Computed values

rev-vdW-DF2 predicts that PtSi(011) (axes b < a < c), Si-terminated, with an atomic I adlayer (periodic surface cell of 1.58 square nanometres) (remark: not checked against measurements; lies above a mixture of thinner and denser layers in rev-vdW-DF2) has a mean formation energy per adsorbate (8.9 per nm², against I2(g)) of -0.91 eV. optB88-vdW//rev-vdW-DF2 predicts that a C2H5C5H4 overlayer on Co–Si-terminated CoSi2(110) (periodic surface cell of 1.62 square nanometres) (remark: not checked against measurements) has a mean formation energy per adsorbate (0.6 per nm², against CH4(g) and H2(g)) of 6.13 eV, a mean formation energy per adsorbate (1.2 per nm², against CH4(g) and H2(g)) of 6.25 eV, a mean formation energy per adsorbate (1.9 per nm², against CH4(g) and H2(g)) of 6.35 eV, a mean formation energy per adsorbate (2.5 per nm², against CH4(g) and H2(g)) of 6.40 eV, a mean formation energy per adsorbate (3.1 per nm², against CH4(g) and H2(g)) of 6.43 eV and a mean formation energy per adsorbate (4.9 per nm², against CH4(g) and H2(g)) of 6.77 eV. r²SCAN+rVV10//rev-vdW-DF2 predicts that the Mo/Si-terminated tetragonal MoSi2(110) surface with an adsorbed NH layer (periodic surface cell of 1.25 square nanometres) (remark: not checked against measurements; the surface itself rearranges; may be too high, as it was run without spin) has a mean formation energy per adsorbate (11.2 per nm², against NH3(g) and H2(g)) of -0.10 eV. rev-vdW-DF2 gives atomic N adsorbed on Ni-terminated δ-Ni2Si(100) (axes b < a < c) (periodic surface cell of 1.05 square nanometres) (remark: not checked against measurements; the surface itself rearranges) a mean formation energy per adsorbate (5.7 per nm², against N2(g)) of 0.31 eV. rev-vdW-DF2 gives ruthenium (10-11) substrate carrying an adsorbed layer of atomic oxygen (periodic surface cell of 0.93 square nanometres) (remark: the surface itself rearranges; at best metastable in rev-vdW-DF2; a forced packing, past saturation; may be far too high, as forms that rebuild the surface were set aside) a mean formation energy per adsorbate (17.3 per nm², against O2(g)) of -1.80 eV. RPBE//rev-vdW-DF2 gives molybdenum (321) substrate carrying an adsorbed layer of atomic chlorine (periodic surface cell of 1.11 square nanometres) (remark: the surface itself rearranges; a forced packing, past saturation) a mean formation energy per adsorbate (14.4 per nm², against Cl2(g)) of -1.42 eV. optB88-vdW//rev-vdW-DF2 gives the (CH3)3CN adsorbate layer on the N termination of ε-TaN(10-11) (periodic surface cell of 1.96 square nanometres) (remark: not checked against measurements) a mean formation energy per adsorbate (3.6 per nm², against CH4(g), NH3(g) and H2(g)) of 0.58 eV. RPBE//rev-vdW-DF2 gives an adlayer of EtCp on Ir(111) (1.03 nm² cell) (remark: not checked against measurements) a mean formation energy per adsorbate (1.0 per nm², against CH4(g) and H2(g)) of 7.35 eV, a mean formation energy per adsorbate (1.9 per nm², against CH4(g) and H2(g)) of 7.48 eV and a mean formation energy per adsorbate (2.9 per nm², against CH4(g) and H2(g)) of 8.02 eV. rev-vdW-DF2 gives the F* adlayer on C54-TiSi2(131) (Si/Ti termination, a < b < c) (periodic surface cell of 1.11 square nanometres) (remark: not checked against measurements; the surface itself rearranges; at best metastable in rev-vdW-DF2) a mean formation energy per adsorbate (16.3 per nm², against F2(g)) of -3.73 eV. RPBE//rev-vdW-DF2 predicts that an adlayer of OH on Rh(211) (1.07 nm² cell) (remark: the surface itself rearranges; at best metastable in rev-vdW-DF2) has a mean formation energy per adsorbate (17.8 per nm², against H2O(g) and H2(g)) of 0.70 eV. optB88-vdW//rev-vdW-DF2 gives atomic Si adsorbed on Si-terminated NbSi2(10-12) (periodic surface cell of 1.53 square nanometres) (remark: not checked against measurements) a mean formation energy per adsorbate (0.7 per nm², against SiH4(g) and H2(g)) of -0.25 eV, a mean formation energy per adsorbate (7.8 per nm², against SiH4(g) and H2(g)) of -0.18 eV, a mean formation energy per adsorbate (9.8 per nm², against SiH4(g) and H2(g)) of -0.12 eV, a mean formation energy per adsorbate (11.7 per nm², against SiH4(g) and H2(g)) of -0.07 eV and a mean formation energy per adsorbate (13.7 per nm², against SiH4(g) and H2(g)) of -0.05 eV. optB88-vdW//rev-vdW-DF2 predicts that an adlayer of Cp on Mo/N-terminated β-Mo2N(001) (periodic surface cell of 1.08 square nanometres) (remark: not checked against measurements; a forced packing, past saturation; the program warned about an electronic state) has a mean formation energy per adsorbate (5.6 per nm², against CH4(g) and H2(g)) of 5.34 eV. RPBE//rev-vdW-DF2 predicts that an atomic oxygen overlayer on the silicon-terminated (210) face of TiSi (unit cell with b < c < a) (periodic surface cell of 0.97 square nanometres) (remark: not checked against measurements) has a mean formation energy per adsorbate (1.0 per nm², against O2(g)) of -3.50 eV, a mean formation energy per adsorbate (4.1 per nm², against O2(g)) of -3.46 eV, a mean formation energy per adsorbate (6.2 per nm², against O2(g)) of -3.41 eV and a mean formation energy per adsorbate (8.2 per nm², against O2(g)) of -3.36 eV. optB88-vdW//rev-vdW-DF2 gives an adlayer of Me-amd on Co/Si-terminated CoSi(100) (1.56 nm² cell, Me-amd: N,N'-dimethylacetamidinate) (remark: not checked against measurements; a forced packing, past saturation) a mean formation energy per adsorbate (5.1 per nm², against CH4(g), NH3(g) and H2(g)) of 4.43 eV. optB88-vdW//rev-vdW-DF2 predicts that atomic Cl adlayer on Al-terminated Al3Ta(110) (periodic surface cell of 1.4 square nanometres) (remark: not checked against measurements) has a mean formation energy per adsorbate (0.7 per nm², against Cl2(g)) of -2.53 eV, a mean formation energy per adsorbate (2.9 per nm², against Cl2(g)) of -2.45 eV and a mean formation energy per adsorbate (4.3 per nm², against Cl2(g)) of -2.40 eV. r²SCAN+rVV10//rev-vdW-DF2 gives an adlayer of atomic Sc on Sc/Si-terminated ScSi(010) (axes c < a < b) (periodic surface cell of 1.16 square nanometres) (remark: not checked against measurements; the program warned about an electronic state) a mean formation energy per adsorbate (10.3 per nm², against Sc(s)) of 0.23 eV. r²SCAN+rVV10//rev-vdW-DF2 gives SiH3-covered Ni/Si-terminated NiSi(010) (b < a < c setting) (periodic surface cell of 1.16 square nanometres) (remark: not checked against measurements; the surface itself rearranges; at best metastable in rev-vdW-DF2) a mean formation energy per adsorbate (8.7 per nm², against SiH4(g) and H2(g)) of -0.45 eV. optB88-vdW//rev-vdW-DF2 predicts that CH3O adlayer on Si-terminated Mo5Si3(110) (periodic surface cell of 1.01 square nanometres) (remark: not checked against measurements; the surface itself rearranges; at best metastable in rev-vdW-DF2) has a mean formation energy per adsorbate (11.9 per nm², against CH4(g), H2O(g) and H2(g)) of 0.67 eV. rev-vdW-DF2 gives an adlayer of atomic O on Si-terminated tetragonal WSi2(112) (1.24 nm² cell) (remark: not checked against measurements; the surface itself rearranges; lies above a mixture of thinner and denser layers in rev-vdW-DF2) a mean formation energy per adsorbate (7.2 per nm², against O2(g)) of -3.52 eV and a mean formation energy per adsorbate (9.6 per nm², against O2(g)) of -3.69 eV. rev-vdW-DF2 gives Al(CH3) adlayer on the Ni(111) surface (periodic surface cell of 0.85 square nanometres) (remark: not checked against measurements; the surface itself rearranges; at best metastable in rev-vdW-DF2) a mean formation energy per adsorbate (13.0 per nm², against Al(s), CH4(g) and H2(g)) of 0.14 eV. optB88-vdW//rev-vdW-DF2 gives an adlayer of ScCp on Al/Sc-terminated Al3Sc(111) (periodic surface cell of 2.03 square nanometres) (remark: not checked against measurements; the surface itself rearranges; at best metastable in rev-vdW-DF2) a mean formation energy per adsorbate (4.9 per nm², against Sc(s), CH4(g) and H2(g)) of 3.97 eV. r²SCAN+rVV10//rev-vdW-DF2 gives an adlayer of atomic Al on Pt(111) (1.29 nm² cell) (remark: not checked against measurements) a mean formation energy per adsorbate (0.8 per nm², against Al(s)) of -1.67 eV, a mean formation energy per adsorbate (2.3 per nm², against Al(s)) of -1.55 eV, a mean formation energy per adsorbate (4.7 per nm², against Al(s)) of -1.68 eV, a mean formation energy per adsorbate (7.0 per nm², against Al(s)) of -1.45 eV, a mean formation energy per adsorbate (9.3 per nm², against Al(s)) of -1.35 eV and a mean formation energy per adsorbate (11.7 per nm², against Al(s)) of -1.25 eV. RPBE//rev-vdW-DF2 predicts that N(CH3)2-covered Al-terminated θ-CuAl2(001) (periodic surface cell of 1.46 square nanometres) (remark: not checked against measurements; the surface itself rearranges; at best metastable in rev-vdW-DF2; may be far too high, as forms that rebuild the surface were set aside) has a mean formation energy per adsorbate (6.2 per nm², against CH4(g), NH3(g) and H2(g)) of 2.89 eV. optB88-vdW//rev-vdW-DF2 gives tungsten (110) substrate carrying an adsorbed layer of atomic nitrogen (periodic surface cell of 1.14 square nanometres) a mean formation energy per adsorbate (0.9 per nm², against N2(g)) of -1.90 eV, a mean formation energy per adsorbate (5.3 per nm², against N2(g)) of -1.95 eV, a mean formation energy per adsorbate (7.0 per nm², against N2(g)) of -1.92 eV, a mean formation energy per adsorbate (8.8 per nm², against N2(g)) of -1.77 eV, a mean formation energy per adsorbate (10.5 per nm², against N2(g)) of -1.58 eV and a mean formation energy per adsorbate (12.3 per nm², against N2(g)) of -1.41 eV. r²SCAN+rVV10//rev-vdW-DF2 predicts that atomic Cl adlayer on Al/Ru-terminated RuAl(110) (periodic surface cell of 1.01 square nanometres) (remark: not checked against measurements; a forced packing, past saturation; the slab's lower magnetic state isn't used) has a mean formation energy per adsorbate (15.8 per nm², against Cl2(g)) of -1.06 eV. RPBE//rev-vdW-DF2 predicts that an adlayer of NH on Co(0001) (0.85 nm² cell) (remark: not checked against measurements) has a mean formation energy per adsorbate (1.2 per nm², against NH3(g) and H2(g)) of 0.23 eV, a mean formation energy per adsorbate (4.7 per nm², against NH3(g) and H2(g)) of 0.29 eV, a mean formation energy per adsorbate (7.1 per nm², against NH3(g) and H2(g)) of 0.34 eV, a mean formation energy per adsorbate (9.4 per nm², against NH3(g) and H2(g)) of 0.39 eV, a mean formation energy per adsorbate (11.8 per nm², against NH3(g) and H2(g)) of 0.66 eV and a mean formation energy per adsorbate (14.1 per nm², against NH3(g) and H2(g)) of 0.85 eV. optB88-vdW//rev-vdW-DF2 predicts that an adlayer of N(CH3)2 on N/Ti-terminated TiN(100) (1.07 nm² cell) (remark: not checked against measurements; a forced packing, past saturation) has a mean formation energy per adsorbate (6.5 per nm², against CH4(g), NH3(g) and H2(g)) of 1.79 eV. optB88-vdW//rev-vdW-DF2 predicts that atomic P adlayer on Al/Ni-terminated NiAl(110) (periodic surface cell of 0.94 square nanometres) (remark: not checked against measurements) has a mean formation energy per adsorbate (1.1 per nm², against PH3(g) and H2(g)) of -1.02 eV, a mean formation energy per adsorbate (4.3 per nm², against PH3(g) and H2(g)) of -0.98 eV, a mean formation energy per adsorbate (6.4 per nm², against PH3(g) and H2(g)) of -0.84 eV, a mean formation energy per adsorbate (8.5 per nm², against PH3(g) and H2(g)) of -0.75 eV, a mean formation energy per adsorbate (10.7 per nm², against PH3(g) and H2(g)) of -0.64 eV and a mean formation energy per adsorbate (12.8 per nm², against PH3(g) and H2(g)) of -0.55 eV. r²SCAN+rVV10//rev-vdW-DF2 gives atomic Ti adlayer on Al-terminated Al3Ti(110) (periodic surface cell of 1.4 square nanometres) (remark: not checked against measurements; lies above a mixture of thinner and denser layers in rev-vdW-DF2; may include the slab's own magnetism) a mean formation energy per adsorbate (5.7 per nm², against Ti(s)) of 0.37 eV and a mean formation energy per adsorbate (8.6 per nm², against Ti(s)) of 0.34 eV.